Q: What does DFT (PBEsol) give for orthorhombic ZrZn5 in Cmmm (remark: without LO-TO splitting)?
A: The highest phonon wavenumber at q = 0 (without LO–TO splitting) is 231 cm⁻¹.

Task: estimate the HSE06 hybrid DFT result for rhombohedral Na3Sc2AlSb3H3 in R3.
Answer: calculated lowest direct bandgap 1.220 eV and m_h* (harmonic average over directions) 0.752 m₀